{"formula": "ZrCoPt2", "case": "(100) slab, about 8 Å thick ({110} on the underlying tetragonal axes), with Fe for the outermost Co", "xc": "r2SCAN", "net magnetic moment μ [μB per atom]": 0.54}
{"formula": "IrCo(10-11) surface", "sg": "#164", "case": "8.8 Å film", "xc": "HSE06", "net magnetic moment μ [μB per atom]": 1.23}
{"formula": "NbNiSi2(100) surface", "sg": "#129", "case": "3.5 Å film", "xc": "HSE06", "net magnetic moment μ [μB per atom]": 0.00}
{"formula": "BaVF6(11-20) surface", "sg": "#166", "case": "3.7 Å film", "xc": "r²SCAN+rVV10", "net magnetic moment μ [μB per atom]": 0.12}
{"formula": "IrF4(010) surface", "sg": "#43", "case": "14.3 Å film", "xc": "PBEsol", "net magnetic moment μ [μB per atom]": 0.33}
{"formula": "Sc2CrF8", "sg": "C2/m", "xc": "PBEsol", "net magnetic moment μ [μB per atom]": 0.36}
{"formula": "NiC4N2H8O4", "sg": "#12", "case": "isolated sheet, 2 layers", "xc": "PBEsol", "net magnetic moment μ [μB per atom]": 0.11}
{"formula": "Tl2ReCl2Br4(110) surface", "sg": "#12", "case": "5.7 Å film", "xc": "PBEsol", "remark": "not the ground state", "net magnetic moment μ [μB per atom]": 0.33}